crystal & system & functional & remark & average length of the stretching bonds [Å] \\
\hline
amorphous SiO₂ with a surface OH density of 4.1 nm⁻² & band of the symmetric C-H stretch of CH3 bonded to O (3 modes per cell) at the reacting site after the step O-H* + Si(nPr)(OMe)3 → O-Si(OMe)3* + C3H8, 1.5 nm² cell & rev-vdW-DF2 & one small patch, and a learned potential made the glass; the product may have lower forms & 1.102 \\